Calculations on TiW2NbSi4 [Pmm2] with DFT (PBEsol) yield a bulk modulus of 195 GPa.
With DFT (PBEsol), we obtain for La2YTi [Pmmm] a bulk modulus of 40 GPa.
Calculations on AlB₂ [P6/mmm] with r2SCAN meta-GGA yield a bulk modulus of 196 GPa. In the lab, it shows a bulk modulus of 170 GPa.
With DFT (PBEsol), we obtain for Cu₂ZnIn₂Se₃S₂ [Cm] a bulk modulus of 68 GPa.
Calculations on Sr₂RhAuN [P4/mmm] with DFT (PBEsol) yield a bulk modulus of 77 GPa.
Calculations on KScS₂ [P3̄m1] with DFT-LDA yield a bulk modulus of 62 GPa.
With SevenNet-l3i5 (machine-learned potential), we obtain for MgAu₂Sn [Pm] (remark: doubtful) a bulk modulus of 69 GPa.
With DFT (PBEsol), we obtain for Sc₆Co₃In₂Ga [Cmmm] a bulk modulus of 95 GPa.
With PET-OMAD-S (machine-learned potential), we obtain for PdAg₇ [Fm3̄m] a bulk modulus of 124 GPa.
With rVV10, we obtain for LaClBrI [R3m] a bulk modulus of 26 GPa.
With DFT (PBEsol), we obtain for Ti₆GaSi [Pm3̄] a bulk modulus of 133 GPa.
Calculations on V₃PdN [Pm3̄m] with r2SCAN meta-GGA yield a bulk modulus of 248 GPa.